Computed values

* B-doped Σ5 (310)[001] symmetric tilt grain boundary of bcc W, 1 solute atom per 0.79 nm²: r²SCAN (remark: this method missed its lab check) segregation energy from interstitial solution in bulk tungsten to the energetically most favourable site (negative if bound) -4.27 eV